With PET-OMAD-S+D3(BJ) (machine-learned potential), we obtain for YInS<sub>3</sub> (Cmc2<sub>1</sub>) a polycrystalline shear modulus in the Voigt-Reuss-Hill approximation of 13.23 GPa, a polycrystalline Young's modulus (Hill) of 35.80 GPa and a Hill-averaged Poisson ratio of 0.353. Calculations on In<sub>3</sub>AlNP<sub>3</sub> (Amm2) with SevenNet-0 (machine-learned potential) yield a polycrystalline shear modulus in the Voigt-Reuss-Hill approximation of 17.42 GPa, a polycrystalline Young's modulus (Hill) of 48.14 GPa, a Hill-averaged Poisson ratio of 0.382, a theoretical Vickers hardness (H<sub>v</sub>, empirical model) of 2.630 GPa, an aggregate compressional wave velocity V<sub>P</sub> of 4.480 km/s and a S-wave velocity of the polycrystalline material of 1.958 km/s. With r2SCAN, we obtain for Cs<sub>2</sub>NaZnF<sub>6</sub> (Fm-3m) a polycrystalline shear modulus in the Voigt-Reuss-Hill approximation of 20.35 GPa, a polycrystalline Young's modulus (Hill) of 52.65 GPa, a Hill-averaged Poisson ratio of 0.294, an aggregate compressional wave velocity V<sub>P</sub> of 3.841 km/s, a S-wave velocity of the polycrystalline material of 2.076 km/s and a θ<sub>D</sub> from the mean sound velocity of 271.1 K. Calculations on LiLuPtGe (F-43m) with MACE-MPA-0 (machine-learned potential) yield a polycrystalline shear modulus in the Voigt-Reuss-Hill approximation of 50.10 GPa, a polycrystalline Young's modulus (Hill) of 132.5 GPa, an elastic stiffness coefficient c<sub>11</sub> of 164.3 GPa, an elastic stiffness coefficient c<sub>12</sub> of 104.2 GPa, an elastic stiffness coefficient c<sub>44</sub> of 70.60 GPa and a Hill-averaged Poisson ratio of 0.322. Calculations on Rh<sub>7</sub>Zn (Fm-3m) with GFN1-xTB (tight binding) yield a polycrystalline shear modulus in the Voigt-Reuss-Hill approximation of 80.59 GPa, a polycrystalline Young's modulus (Hill) of 208.6 GPa, an elastic stiffness coefficient c<sub>11</sub> of 245.1 GPa, an elastic stiffness coefficient c<sub>12</sub> of 131.0 GPa, an elastic stiffness coefficient c<sub>44</sub> of 101.5 GPa and a Hill-averaged Poisson ratio of 0.294. Calculations on Rb<sub>4</sub>BeAsP (Cm) with PET-MAD-S 1.6 (machine-learned potential) yield a polycrystalline shear modulus in the Voigt-Reuss-Hill approximation of 6.12 GPa, a polycrystalline Young's modulus (Hill) of 16.34 GPa, a largest normal-mode wavenumber at the simulation cell's Brillouin-zone center of 818.0 1/cm, a total energy with respect to the R3m-ordered phase of -0.545 meV/atom, a Hill-averaged Poisson ratio of 0.335 and an aggregate compressional wave velocity V<sub>P</sub> of 2.899 km/s. With PBEsol, we obtain for scandium(III) telluride (R-3c) a polycrystalline shear modulus in the Voigt-Reuss-Hill approximation of 24.39 GPa, a polycrystalline Young's modulus (Hill) of 63.19 GPa, an elastic stiffness coefficient c<sub>11</sub> of 75.98 GPa, an elastic stiffness coefficient c<sub>12</sub> of 32.91 GPa, an elastic stiffness coefficient c<sub>13</sub> of 40.81 GPa and an elastic stiffness coefficient c<sub>33</sub> of 85.49 GPa. With GFN1-xTB (tight binding), we obtain for Cu<sub>7</sub>Cd (Fm-3m) (on the lattice of Cu7In) a polycrystalline shear modulus in the Voigt-Reuss-Hill approximation of 12.73 GPa, a polycrystalline Young's modulus (Hill) of 35.65 GPa, an elastic stiffness coefficient c<sub>11</sub> of 70.49 GPa, an elastic stiffness coefficient c<sub>12</sub> of 54.40 GPa, an elastic stiffness coefficient c<sub>44</sub> of 17.31 GPa and a Hill-averaged Poisson ratio of 0.401. With SevenNet-l3i5 (machine-learned potential), we obtain for Ti<sub>3</sub>Ag<sub>3</sub>Ni<sub>2</sub> (R-3m) a polycrystalline shear modulus in the Voigt-Reuss-Hill approximation of 33.42 GPa, a polycrystalline Young's modulus (Hill) of 92.08 GPa, an elastic stiffness coefficient c<sub>11</sub> of 187.4 GPa, an elastic stiffness coefficient c<sub>12</sub> of 116.1 GPa, an elastic stiffness coefficient c<sub>13</sub> of 76.42 GPa and an elastic stiffness coefficient c<sub>33</sub> of 214.3 GPa. With PET-OMat-S (machine-learned potential), we obtain for Zn<sub>3</sub>Cd<sub>5</sub>Se<sub>4</sub>Te<sub>4</sub> (Cm) a polycrystalline shear modulus in the Voigt-Reuss-Hill approximation of 16.20 GPa, a polycrystalline Young's modulus (Hill) of 42.96 GPa, a Hill-averaged Poisson ratio of 0.326, an aggregate compressional wave velocity V<sub>P</sub> of 3.413 km/s, a S-wave velocity of the polycrystalline material of 1.734 km/s and a θ<sub>D</sub> from the mean sound velocity of 185.2 K. Calculations on Ti<sub>2</sub>Ni<sub>4</sub>ZnAl (P-3m1) (on the lattice of Hf2Ni4ZnAl) with SevenNet-0 (machine-learned potential) yield a polycrystalline shear modulus in the Voigt-Reuss-Hill approximation of 31.95 GPa, a polycrystalline Young's modulus (Hill) of 87.33 GPa, an elastic stiffness coefficient c<sub>11</sub> of 153.8 GPa, an elastic stiffness coefficient c<sub>12</sub> of 90.30 GPa, an elastic stiffness coefficient c<sub>13</sub> of 78.79 GPa and an elastic stiffness coefficient c<sub>33</sub> of 180.1 GPa. Calculations on Nb6WSi (Pm-3) (on the lattice of V6WSi) with SevenNet-0 (machine-learned potential) yield a polycrystalline shear modulus in the Voigt-Reuss-Hill approximation of 121.7 GPa, a polycrystalline Young's modulus (Hill) of 340.5 GPa, an elastic stiffness coefficient c<sub>11</sub> of 835.8 GPa, an elastic stiffness coefficient c<sub>12</sub> of 427.4 GPa, an elastic stiffness coefficient c<sub>44</sub> of 84.87 GPa and a Hill-averaged Poisson ratio of 0.399. Calculations on Ni<sub>2</sub>CrTaO<sub>6</sub> (R3) with PET-OMat-S (machine-learned potential) yield a polycrystalline shear modulus in the Voigt-Reuss-Hill approximation of 94.59 GPa, a polycrystalline Young's modulus (Hill) of 242.7 GPa, an elastic stiffness coefficient c<sub>11</sub> of 309.5 GPa, an elastic stiffness coefficient c<sub>12</sub> of 128.8 GPa, an elastic stiffness coefficient c<sub>13</sub> of 129.9 GPa and an elastic stiffness coefficient c<sub>33</sub> of 283.9 GPa. With r2SCAN, we obtain for RbK4CuAs2 (R-3m) a polycrystalline shear modulus in the Voigt-Reuss-Hill approximation of 7.30 GPa, a polycrystalline Young's modulus (Hill) of 19.56 GPa, an elastic stiffness coefficient c<sub>11</sub> of 39.34 GPa, an elastic stiffness coefficient c<sub>12</sub> of 15.42 GPa and an elastic stiffness coefficient c<sub>13</sub> of 6.44 GPa. Calculations on CdH<sub>2</sub>F<sub>4</sub> (Fddd) with vdW-DF2 yield a polycrystalline shear modulus in the Voigt-Reuss-Hill approximation of 17.56 GPa, a polycrystalline Young's modulus (Hill) of 48.32 GPa, a Hill-averaged Poisson ratio of 0.376, an aggregate compressional wave velocity V<sub>P</sub> of 4.680 km/s and a S-wave velocity of the polycrystalline material of 2.088 km/s. With EAM (force field), we obtain for Ta<sub>2</sub>Co (I4/mcm) a polycrystalline shear modulus in the Voigt-Reuss-Hill approximation of 49.20 GPa, a polycrystalline Young's modulus (Hill) of 134.0 GPa, an elastic stiffness coefficient c<sub>11</sub> of 229.4 GPa, an elastic stiffness coefficient c<sub>12</sub> of 178.8 GPa, an elastic stiffness coefficient c<sub>13</sub> of 119.6 GPa and an elastic stiffness coefficient c<sub>33</sub> of 189.7 GPa. With PET-MAD-S 1.6 (machine-learned potential), we obtain for AgF2H (R-3m) a polycrystalline shear modulus in the Voigt-Reuss-Hill approximation of 3.23 GPa, a polycrystalline Young's modulus (Hill) of 9.47 GPa, an elastic stiffness coefficient c<sub>11</sub> of 47.17 GPa, an elastic stiffness coefficient c<sub>12</sub> of 39.37 GPa, an elastic stiffness coefficient c<sub>13</sub> of 52.82 GPa and an elastic stiffness coefficient c<sub>33</sub> of 88.55 GPa. Calculations on Pb<sub>6</sub>CdSe<sub>7</sub> (I4/mmm) with PET-OMat-S (machine-learned potential) yield a polycrystalline shear modulus in the Voigt-Reuss-Hill approximation of 21.95 GPa, a polycrystalline Young's modulus (Hill) of 55.87 GPa, an elastic stiffness coefficient c<sub>11</sub> of 69.63 GPa, an elastic stiffness coefficient c<sub>12</sub> of 41.47 GPa, an elastic stiffness coefficient c<sub>13</sub> of 11.45 GPa and an elastic stiffness coefficient c<sub>33</sub> of 100.9 GPa. Calculations on Nb<sub>2</sub>Co<sub>3</sub> (I4/mmm) with PET-OMat-S (machine-learned potential) yield a polycrystalline shear modulus in the Voigt-Reuss-Hill approximation of 54.15 GPa, a polycrystalline Young's modulus (Hill) of 147.6 GPa, an elastic stiffness coefficient c<sub>11</sub> of 232.6 GPa, an elastic stiffness coefficient c<sub>12</sub> of 201.2 GPa, an elastic stiffness coefficient c<sub>13</sub> of 126.9 GPa and an elastic stiffness coefficient c<sub>33</sub> of 251.4 GPa. With Stillinger-Weber (force field), we obtain for Cd<sub>5</sub>ZnS<sub>3</sub>Se<sub>3</sub> (P3m1) a polycrystalline shear modulus in the Voigt-Reuss-Hill approximation of 36.19 GPa, a polycrystalline Young's modulus (Hill) of 90.72 GPa, an elastic stiffness coefficient c<sub>11</sub> of 112.4 GPa, an elastic stiffness coefficient c<sub>12</sub> of 39.42 GPa, an elastic stiffness coefficient c<sub>13</sub> of 33.26 GPa and an elastic stiffness coefficient c<sub>33</sub> of 115.4 GPa. With PET-OMAD-S (machine-learned potential), we obtain for Mg<sub>2</sub>IrRhZn<sub>4</sub> (Amm2) a polycrystalline shear modulus in the Voigt-Reuss-Hill approximation of 23.30 GPa, a polycrystalline Young's modulus (Hill) of 64.14 GPa, a Hill-averaged Poisson ratio of 0.376, an aggregate compressional wave velocity V<sub>P</sub> of 3.877 km/s, a S-wave velocity of the polycrystalline material of 1.726 km/s and a θ<sub>D</sub> from the mean sound velocity of 229.8 K. With PET-OMat-S (machine-learned potential), we obtain for Pu<sub>2</sub>Ni (P-62m) (remark: not the ground state) a polycrystalline shear modulus in the Voigt-Reuss-Hill approximation of 7.44 GPa, a polycrystalline Young's modulus (Hill) of 21.36 GPa, an elastic stiffness coefficient c<sub>11</sub> of 63.50 GPa, an elastic stiffness coefficient c<sub>12</sub> of 51.94 GPa, an elastic stiffness coefficient c<sub>13</sub> of 52.42 GPa and an elastic stiffness coefficient c<sub>33</sub> of 63.58 GPa. With PET-OMat-S (machine-learned potential), we obtain for Ru<sub>5</sub>Ge (Cmmm) a polycrystalline shear modulus in the Voigt-Reuss-Hill approximation of 83.03 GPa, a polycrystalline Young's modulus (Hill) of 223.6 GPa, a Hill-averaged Poisson ratio of 0.347, an aggregate compressional wave velocity V<sub>P</sub> of 5.576 km/s, a S-wave velocity of the polycrystalline material of 2.702 km/s and a θ<sub>D</sub> from the mean sound velocity of 374.5 K. With PET-OMat-S (machine-learned potential), we obtain for TiCo<sub>2</sub>B<sub>4</sub> (Immm) a polycrystalline shear modulus in the Voigt-Reuss-Hill approximation of 175.2 GPa, a polycrystalline Young's modulus (Hill) of 431.9 GPa, a Hill-averaged Poisson ratio of 0.233, an aggregate compressional wave velocity V<sub>P</sub> of 9.083 km/s, a S-wave velocity of the polycrystalline material of 5.362 km/s and a θ<sub>D</sub> from the mean sound velocity of 879.4 K.